First-principles data

| crystal | system | theory | remark | ¹⁷O Fermi contact term [MHz] | anisotropic ¹⁷O hyperfine coupling constant b (A∥ = a + 2b) [MHz] |
|---|---|---|---|---|---|
| monoclinic hafnium(IV) oxide | osmium-on-hafnium substitution, charge +2, spin 1, about C1 symmetry, nucleus: O with 1 Os at 2.02 Å and 3 Hf at 2.23 to 2.35 Å, 2.02 Å from the atom with the most spin | r2SCAN on HSE06 geometries | in a test radical the isotropic part was over 25% off the all-electron value | -7.63 | -4.57 |